First-principles data

1. AlRh in Pm$\bar{3}$m, helium trapped by the rhodium vacancy, He adjacent to 8 Al and 6 Rh: r²SCAN (remark: not checked against measurements) E$_b$ of interstitial He to the vacancy (no ZPE, E$_b$ > 0 for attraction) 3.97 eV, E$_{bind}$(He_i–vacancy) incl. ZPE (attraction positive) 4.00 eV